Compound; Space group; System; Method; Result
tetragonal Cs3CdH5; I4/mcm, No. 140; V_H[0] (6-fold site), supercell size: 36 atoms; DFT (PBEsol); "net spin magnetization integrated over the cell 1 μB; highest spin moment of any atom 0.025 μB"
monoclinic Ge7Si4C; Cm, No. 8; Si_Ge[0] (site 4 of 7), supercell size: 36 atoms; DFT (PBEsol); D(E) averaged from about 0.4 eV below to about 0.4 eV above EF 0.098 states/eV per atom
rhombohedral zinc germanate; -; -; DFT (r2SCAN); conduction-band effective mass 0.30 mₑ
hexagonal CaZn2; P63/mmc, No. 194; V_Zn[0] (6-fold site), supercell size: 36 atoms; DFT (r2SCAN); "avg. 1NN radial relaxation around the defect (+ outward, − inward) 0.020 Å; maximum change in position of a host atom 0.102 Å"